Calculated properties

1. α-cristobalite SiO2(101) with 4.9 single silanols per nm², band of the antisymmetric C-H stretch of CH3 bonded to Si (6 modes per cell) at the reacting site before the step O-SiMe3* + SiH2Cl2 → O-SiH2Cl* + SiMe3Cl (earlier: SiMe3(NMe2) binds at O-H and loses NMe2 as HNMe2), 1.6 nm² cell: r2SCAN+rVV10 (remark: such values missed their lab check in r2SCAN+rVV10) harmonic wavenumber (intensity-weighted mean) 3094 cm-1, anharmonic wavenumber (Morse estimate) 2968 cm-1, harmonic wavenumber with D in place of H 2288 cm-1
2. a-GaZnO (Ga:Zn = 1:5), O atom (of a hydroxyl; neighbours Zn at 1.95 Å (which has 4 O), Zn at 2.00 Å (4 O); H at 0.983 Å; 0.98 Å from the defect) at interstitial H (charge +1; as a hydroxyl; nearest metals Zn at 2.4 Å, Zn at 2.6 Å, Zn at 3.1 Å, Ga at 3.1 Å and Zn at 3.1 Å): HSE06 on r2SCAN geometries (remark: such values missed their lab check; a learned potential made the glass) quadrupole coupling C_Q of ¹⁷O 6.96 MHz, field-gradient asymmetry η 0.55
3. amorphous In-Ga-Zn oxide (In:Ga:Zn = 3:1:1), O atom (bonded to 1 In and 3 Ga; 2.57 Å from the defect) at an O vacancy holding two H (charge +2; as one H on metal and a hydroxyl; the missing O was bonded to 1 In and 2 Ga; nearest metals Ga at 1.9 Å, Ga at 2.2 Å, In at 2.8 Å, In at 3.4 Å and In at 3.5 Å): LAK on r2SCAN geometries (remark: such values missed their lab check; a learned potential made the glass) quadrupole coupling C_Q of ¹⁷O 2.10 MHz
4. RuCl₂(CO)₃ adsorbed on the Ru(0001) surface precovered with 23.9 × 10^14 B atoms/cm², surface cell area 1.59 nm²: RPBE//rev-vdW-DF2 (remark: the same calculation in rev-vdW-DF2 missed its lab check on clean surfaces; an adsorbed state may be short-lived; it may split as it lands; the search may have missed a lower arrangement of the layer; the clean surface's cell may differ in width) change in adsorption energy from the clean surface (positive if weaker) 1.19 eV
5. gaseous SiMe2I2, name: diiododimethylsilane: G0W0@ωB97X-D3(BJ)//ωB97X-D3(BJ) binding energy of occupied level 1 (counted from the highest, with levels of like energy grouped) 9.5 eV, binding energy of occupied level 2 (counted from the highest, with levels of like energy grouped) 9.8 eV, binding energy of occupied level 3 (counted from the highest, with levels of like energy grouped) 9.8 eV, binding energy of occupied level 4 (counted from the highest, with levels of like energy grouped) 10.1 eV, binding energy of occupied level 5 (counted from the highest, with levels of like energy grouped) 11.4 eV, binding energy of occupied level 6 (counted from the highest, with levels of like energy grouped) 11.8 eV
6. the gas-phase dissociative ionization e⁻ + MgCp(NHtBu) → Mg(NHtBu) + Cp⁺ + 2 e⁻: PBE0-D3(BJ)//ωB97X-D3(BJ) (remark: not checked against measurements) thermochemical threshold energy at 0 K 11.71 eV
7. Mo_W substitutional defect at the (114) symmetric [11̄0]-tilt grain boundary in C11b WSi₂, solute coverage of one atom per 0.82 nm²: DFT-r2SCAN (remark: not checked against measurements) segregation energy from a substitutional site in bulk WSi2 (negative if bound) (most stable site) -0.05 eV
8. BCl₃ on clean InAs(110), molecular adsorption, coverage 0.64 nm⁻²: r2SCAN+rVV10 shortest bond from adsorbate B to surface As 2.13 Å, largest change in B-Cl bond length on adsorption 0.156 Å
9. SnF₄(s) in I4/mmm, etch reaction SnF4(s) + 4 C2H6(g) → Sn(C2H5)4(g) + 4 HF(g): r2SCAN+rVV10 overall reaction energy per atom removed 5.62 eV
10. P42/nmc-phase HfO₂ whose cation sites are 12.5% La and whose O sites are 3.12% vacant, the vacancies compensating the dopant, epitaxial constraint: polar phase (111), biaxial strain +2%, orientation of lowest energy for this phase, 1 SQS, Hf₂₈La₄O₆₂: r2SCAN+rVV10 (remark: this method missed its lab check; the tetragonal cell is distorted, and is tetragonal only on average) energy relative to the monoclinic film -51.3 meV per formula unit
11. a-InGaO (In:Ga = 2:1), O atom (of a hydroxyl; neighbours In at 2.17 Å (which has 6 O), In at 2.29 Å (5 O), In at 2.38 Å (6 O); H at 0.985 Å; 0.98 Å from the defect) at interstitial H (charge -1; as a hydroxyl; nearest metals In at 2.4 Å, Ga at 2.4 Å, In at 2.6 Å, In at 2.6 Å and In at 3.1 Å): HSE06 on r2SCAN geometries (remark: such values missed their lab check; a learned potential made the glass; metals trap two of the electrons, and in HSE06 such forms are almost never as stable as charge +1; includes a lasting rearrangement of the glass) quadrupole coupling C_Q of ¹⁷O -4.28 MHz, field-gradient asymmetry η 0.65
12. hydroxylated bixbyite Y2O3(111), with 3.1 bridging OH per nm², etch step HCl(g) → Cl (on 1 Y) + H (on 1 O) (HCl splitting its H-Cl bond, starting over Y and O), 1.94 nm² cell: r2SCAN+rVV10 (remark: not checked against measurements) reaction energy (from the separated reactants to the product) -2.28 eV
13. diamond cubic Si in Fd-3m, Au on Si's site next to Bi on Si's site, charge +1, spin 3/2, about C3v symmetry, nucleus: Si with 3 Si at 2.34 Å and 1 Bi at 2.62 Å, 4.41 Å from the atom with the most spin, mean of 3 alike: r2SCAN on HSE06 geometries (remark: the ground state is unsure) net spin on the atom (in its Voronoi cell) 0.059 electrons
14. clean amorphous Al₂O₃, C atom (in CH3; bonded to 3 H, and to Al of the surface) of reacted InMe3 (split into C2H6In (on O) and CH3 (on Al)), at a coverage of 0.90/nm²: r2SCAN+rVV10 (remark: one small patch, and a learned potential made the glass; other products may be lower) bond length C-H 1.10 Å, bond length C-Al (to the surface) 1.97 Å, height above the adsorbate-free surface's top heavy atom 1.6 Å
15. MoP adsorbed on Mo/N-terminated β-Mo2N(001): rev-vdW-DF2 net Bader charge on the adsorbate -0.31 e, work function change on adsorption (one adsorbate per 1.08 nm²) -0.05 eV, highest harmonic wavenumber of the adsorbate 336 cm-1
16. surface reaction Al(Me-amd)(CH₃)₂* ⟶ Al(CH₃)₂* + Me-amd* on a Co(0001) slab, Me-amd: N,N'-dimethylacetamidinate: r2SCAN+rVV10//rev-vdW-DF2 (remark: this method puts whole depositions too far uphill) reaction energy (each species adsorbed separately) 0.24 eV